DFT results

| Crystal | Case | Method | Remark | Result |
|---|---|---|---|---|
| bare W(110) | tetrakis(ethylmethylamido)hafnium adsorbed on a full inhibitor layer of bis(dimethylamino)dimethylsilane (bound by SiMe2(NMe2)2 → SiC4H12N* + C2H6N*; 1.3 per nm²), less one molecule per cell,, 1.48 nm² cell, gas at 10 Pa | transition-state theory on optB88-vdW//r2SCAN+rVV10 | not checked against measurements; with estimated vibrations | log10 θeq of the intact molecule at 250 °C, neglecting reactions -1.3 |
| Cu(111) (clean surface) | isopropoxodimethylaluminium adsorbed on a full inhibitor layer of acetylacetone (enol) (bound by Hacac → C5H7O2* + ½ H2; 2.7 per nm²), 1.48 nm² cell, gas at 10 Pa | transition-state theory on rev-vdW-DF2//r2SCAN+rVV10 | not checked against measurements; the inhibitors move aside, over an unknown barrier; with estimated vibrations | log10 θeq of the intact molecule at 250 °C, neglecting reactions -2.6 |
| a-Al2O3 (7.2 OH/nm²) | dicarbonyl(methylcyclopentadienyl)(nitrosyl)molybdenum adsorbed on a full inhibitor layer of (dimethylamino)trimethylsilane (bound by SiMe3(NMe2) + H* → SiC3H9* + C2H7N; 2.7 per nm²), less one molecule per cell,, 1.11 nm² cell, gas at 10 Pa | transition-state theory on HSE06-D3(BJ)//r2SCAN+rVV10 | not checked against measurements; one patch of a glass that a learned potential made; the slab has a lower form; with estimated vibrations | log10 θeq of the intact molecule at 250 °C, neglecting reactions -7.1 |
| NH2/NH-terminated amorphous Si3N4 (4.3 NH2/nm², 4.3 NH/nm²) | bis(ethylbenzene)molybdenum adsorbed on a full inhibitor layer of acetic acid (bound by AcOH + NH2* → C2H3O2* + NH3; 4.3 per nm²), less one molecule per cell,, 1.16 nm² cell, gas at 10 Pa | transition-state theory on HSE06-D3(BJ)//r2SCAN+rVV10 | not checked against measurements; one patch of a glass that a learned potential made; the slab has a lower form; with estimated vibrations | log10 θeq of the intact molecule at 250 °C, neglecting reactions -4.8 |
| clean TiN(100) | bis(ethylcyclopentadienyl)ruthenium adsorbed on a full inhibitor layer of 3-hexyne (bound by hexyne → C6H9* + ½ H2; 2.8 per nm²), less one molecule per cell,, 1.78 nm² cell, gas at 10 Pa | transition-state theory on rev-vdW-DF2//r2SCAN+rVV10 | not checked against measurements; its electronic state is in doubt; with estimated vibrations | log10 θeq of the intact molecule at 250 °C, neglecting reactions -6.5 |
| disordered RuO2 layer on Ru(0001), with 3.8 OH per nm² (a model of ruthenium's native oxide) | MoCl5 adsorbed on a full inhibitor layer of bis(dimethylamino)dimethylsilane (bound by SiMe2(NMe2)2 + H* → SiC4H12N* + C2H7N; 1.9 per nm²), less one molecule per cell,, 1.57 nm² cell, gas at 10 Pa | transition-state theory on rev-vdW-DF2//r2SCAN+rVV10 | not checked against measurements; its electronic state is in doubt; one patch of a glass that a learned potential made; with estimated vibrations | log10 θeq of the intact molecule at 400 °C, neglecting reactions 0.0 |
| amorphous HfO2 with 6.7 OH per nm² | (1-ethyl-1,4-cyclohexadiene)(ethylbenzene)ruthenium adsorbed, 1.19 nm² cell, gas at 10 Pa | transition-state theory on optB88-vdW//r2SCAN+rVV10 | not checked against measurements; crowded by its periodic images; one patch of a glass that a learned potential made | log10 θeq of the intact molecule at 250 °C, neglecting reactions -1.0 |
| amorphous SiO2 with 4.1 F per nm² | butanethiol adsorbed, 1.45 nm² cell, gas at 10 Pa | transition-state theory on ωB97M-V//r2SCAN+rVV10 | not checked against measurements; one patch of a glass that a learned potential made; the slab has a lower form | log10 θeq of the intact molecule at 250 °C, neglecting reactions -6.8 |
| bare Ru(0001) | tricarbonyl(trimethylenemethane)ruthenium adsorbed, 1.01 nm² cell, gas at 10 Pa | transition-state theory on optB88-vdW//r2SCAN+rVV10 | not checked against measurements; the adsorbed molecule has a nearly broken bond | log10 θeq of the intact molecule at 250 °C, neglecting reactions 0.0 |
| Pt(111) (clean surface) | (benzene)(1,3-cyclohexadiene)ruthenium adsorbed, 1.07 nm² cell, gas at 10 Pa | transition-state theory on optB88-vdW//r2SCAN+rVV10 | not checked against measurements; a lower, reacted state exists; its electronic state is in doubt | log10 θeq of the intact molecule at 250 °C, neglecting reactions -0.6 |
| Cl/Si(100)-(2×1) at one Cl per dimer atom | BCl3 adsorbed, 1.18 nm² cell, gas at 10 Pa | transition-state theory on optB88-vdW//r2SCAN+rVV10 | not checked against measurements | log10 θeq of the intact molecule at 250 °C, neglecting reactions -8.8 |
| Mo(110) (clean surface) | thiophene adsorbed, 1.12 nm² cell, gas at 10 Pa | transition-state theory on optB88-vdW//r2SCAN+rVV10 | not checked against measurements | log10 θeq of the intact molecule at 250 °C, neglecting reactions 0.0 |
| hydroxylated m-ZrO2(-111) surface (4.5 bridging OH/nm²) | HfI4 adsorbed, 1.33 nm² cell, gas at 10 Pa | transition-state theory on optB88-vdW//r2SCAN+rVV10 | not checked against measurements; includes a rearrangement of the surface | log10 θeq of the intact molecule at 250 °C, neglecting reactions 0.0 |
| a-Ta2O5 (4.7 OH/nm²) | HfCl4 adsorbed on a full inhibitor layer of bis(dimethylamino)dimethylsilane (bound by SiMe2(NMe2)2 + H* → SiC4H12N* + C2H7N; 3.1 per nm²), 1.27 nm² cell, gas at 10 Pa | transition-state theory on rev-vdW-DF2//r2SCAN+rVV10 | not checked against measurements; one patch of a glass that a learned potential made; the slab has a lower form; with estimated vibrations | log10 θeq of the intact molecule at 250 °C, neglecting reactions -9.7 |
| Si0.5Ge0.5(100)-(2×1), with one H on each dimer atom | GeH4 adsorbed, 1.22 nm² cell, gas at 10 Pa | transition-state theory on ωB97M-V//r2SCAN+rVV10 | not checked against measurements; one random arrangement of the alloy | log10 θeq of the intact molecule at 250 °C, neglecting reactions -7.9 |
| a-TiO2 (4.1 OH/nm²) | bis(ethylcyclopentadienyl)ruthenium adsorbed on a full inhibitor layer of bis(dimethylamino)dimethylsilane (bound by SiMe2(NMe2)2 + H* → SiC4H12N* + C2H7N; 2.0 per nm²), 1.46 nm² cell, gas at 10 Pa | transition-state theory on optB88-vdW//r2SCAN+rVV10 | not checked against measurements; one patch of a glass that a learned potential made; with estimated vibrations | log10 θeq of the intact molecule at 250 °C, neglecting reactions -5.2 |
| OH-terminated a-MoO3 (4.1 OH/nm²) as a model for molybdenum native oxide | Hf(NO3)4 adsorbed, 1.46 nm² cell, gas at 10 Pa | transition-state theory on optB88-vdW//r2SCAN+rVV10 | not checked against measurements; one patch of a glass that a learned potential made | log10 θeq of the intact molecule at 250 °C, neglecting reactions -3.5 |
| Co(0001) (clean surface) | HfI4 adsorbed, 0.84 nm² cell, gas at 10 Pa | transition-state theory on rev-vdW-DF2//r2SCAN+rVV10 | this method missed its lab check on desorption | log10 θeq of the intact molecule at 250 °C, neglecting reactions 0.0 |
| a-WO3 with 4.1 OH/nm² (W native oxide model) | H2 adsorbed, 1.46 nm² cell, gas at 10 Pa | transition-state theory on rev-vdW-DF2//r2SCAN+rVV10 | not checked against measurements; one patch of a glass that a learned potential made | log10 θeq of the intact molecule at 250 °C, neglecting reactions -8.1 |
| clean (001) surface of C54-TiSi2 | tricarbonyl(1,3-cyclohexadiene)ruthenium adsorbed, 1.57 nm² cell, gas at 10 Pa | transition-state theory on optB88-vdW//r2SCAN+rVV10 | not checked against measurements; includes a rearrangement of the surface; the adsorbed molecule has a nearly broken bond; the slab has a lower form | log10 θeq of the intact molecule at 250 °C, neglecting reactions 0.0 |